With DFT (r2SCAN), we obtain for ScRuGa [Imma] a nearest neighbours (Ru–Ga) of 2.56 Å and a nearest neighbours (Sc–Ru) of 2.84 Å.
Calculations on RhRuTe4 [P21/c] with DFT (r2SCAN) yield an interband ε2 (3 eV) of 20 and an interband ε2 (5 eV) of 8.0.
Calculations on Cs2MnVS4 [Fddd] with r2SCAN+rVV10 yield a mean Bader basin volume (Cs) of 38.1 Å³, a mean Bader basin volume (Mn) of 13.5 Å³, a mean Bader basin volume (V) of 10.0 Å³ and a mean Bader basin volume (S) of 34.8 Å³.
Calculations on LiCrO2 [Fd-3m] with hybrid DFT (HSE06) yield a computed band gap of 5.0 eV.